SG4 gives Sn substituting for In (site 2 of 2) in Au15AgIn4 (P4/mmm) (1 in 8) a N(E) within ~0.4 eV of EF of 0.324 states/eV per atom.